[r²SCAN with HSE06 band edges] GaAl3P4 (#215), carbon-on-phosphorus substitution (C_P), atomically ordered alloy (remark: this method missed its lab check): highest stable charge state = 0.00 e, lower end of the stable charge-state range = -1 e
[r²SCAN with HSE06 band edges] α-niobium dioxide, lithium interstitial (Li_i) (remark: a lower state may be missing; a further charge may be stable): highest stable charge state = 1 e, lower end of the stable charge-state range = 0.00 e
[DD-RSH-CAM] wurtzite beryllium oxide, cadmium-on-beryllium substitution (Cd_Be): highest stable charge state = 2 e, lower end of the stable charge-state range = -2 e
[DFT-HSE06] corundum-type gallium oxide, carbon-on-oxygen substitution (C_O) (remark: a further charge may be stable): highest stable charge state = 6 e
[DFT-HSE06] Mg3CdTe4 (#215), hydrogen interstitial (H_i), atomically ordered alloy (remark: a lower state may be missing): highest stable charge state = 1 e, lower end of the stable charge-state range = -1 e
[DFT-HSE06] tungsten trioxide (WO3) (#14), barium-on-tungsten substitution (Ba_W) (remark: a further charge may be stable): highest stable charge state = 0.00 e, lower end of the stable charge-state range = -4 e
[r²SCAN with HSE06 band edges] zinc-blende ZnSe (F-43m), Nb on Zn's site (remark: a further charge may be stable; a charge may not be stable): highest stable charge state = 3 e
[DD-RSH-CAM] Al2SbAs (#115), silver-on-aluminum substitution (Ag_Al), atomically ordered alloy: highest stable charge state = 0.00 e, lower end of the stable charge-state range = -2 e
[DFT-HSE06] InAlP2 (P-4m2), interstitial Ti (remark: a lower state may be missing; this method missed its lab check): highest stable charge state = 3 e, lower end of the stable charge-state range = 0.00 e
[DFT-HSE06] rutile MgF2 (P42/mnm), interstitial Pt (remark: a further charge may be stable; a lower state may be missing; the carriers may be the host's own; a charge may not be stable; this method missed its lab check): highest stable charge state = 4 e
[r²SCAN with HSE06 band edges] Ga3AlP4 (#215), zirconium-on-aluminum substitution (Zr_Al), atomically ordered alloy (remark: this method missed its lab check): highest stable charge state = 1 e, lower end of the stable charge-state range = -1 e
[DFT-HSE06] MgZnSe2 (#115), germanium-on-magnesium substitution (Ge_Mg), atomically ordered alloy (remark: a further charge may be stable): highest stable charge state = 2 e, lower end of the stable charge-state range = 0.00 e